Within r2SCAN+rVV10, Tl₃La₂US₆ (C2/m, monoclinic) is found to have a U-projected spin moment magnitude from a calculation with spin-orbit coupling of 2.34 Bohr magnetons.